Computed values

Calculations on the v_Pt^{0} defect in Al2PtRh (P4/mmm, tetragonal) (in-plane strain: -2.25% biaxial, plane: (001), cell size: 32 atoms, μi = μi(pure element)) with GGA-PBEsol yield an energy of formation of 1.08 eV.